Calculated properties

[DFT-r2SCAN] K2CaPbI6 (Fm-3m): energy at which optical absorption first reaches 10 per micrometre = 3.720 eV, R(589 nm) = 12.26 %, refractive index n (λ = 589 nm) = 2.078, extinction coefficient at 589 nm = 0.000, refractive index n (λ = 193 nm) = 1.948, extinction coefficient at 193 nm = 0.959